DFT results

SnZn₂Hf₃ (P4/mmm); r2SCAN; intrinsic resistivity at 300 K 42.2 μΩ cm
BaRh2Zn (R-3m); PBEsol (remark: doubtful); intrinsic resistivity at 300 K 53.8 μΩ cm
AlRu₃Ti₄ (P4/mmm); PBEsol; intrinsic resistivity at 300 K 58.8 μΩ cm
GaLu₃N (Pm-3m), using the Sc₃GaN cell parameters; PBEsol; intrinsic resistivity at 300 K 19.1 μΩ cm
SnSc₄N₂S (P-6m2); r2SCAN; intrinsic resistivity at 300 K 24.5 μΩ cm
Hf₂CB (P4/nmm); PBEsol; intrinsic resistivity at 300 K 10.0 μΩ cm
Cu₂Sc₃Mg (P4/mmm); PBEsol; intrinsic resistivity at 300 K 34.1 μΩ cm
CuRu₄Ti₃ (Pmmm); r2SCAN; intrinsic resistivity at 300 K 25.7 μΩ cm